At the r²SCAN level, chromium on the bismuth site in rhombohedral BFO (1 in 8) shows an a-axis lattice constant of 5.515 angstrom, a c-axis length of 13.82 angstrom, a mean dopant–neighbour distance over the 6 closest atoms of 2.096 angstrom and a relative change in mean atomic volume of -2.570 %.